Computed values

1. monoclinic BaSr<sub>2</sub>Mg<sub>2</sub>As<sub>4</sub> (C2/m, no. 12): HSE06 mixing energy relative to Ba<sub>3</sub>Mg<sub>2</sub>As<sub>4</sub> and Sr<sub>3</sub>Mg<sub>2</sub>As<sub>4</sub> in the C2/m structure 25.36 meV/atom